When chlorine replacing ruthenium at a Σ9 (221)/[1$\bar{1}$0] symmetrical tilt grain boundary in RuAl with the CsCl structure (1.25 solute atoms per nm²) is calculated with RPBE (remark: not checked against measurements), the lowest segregation energy relative to the same kind of site in bulk RuAl (negative if bound) is -1.57 eV.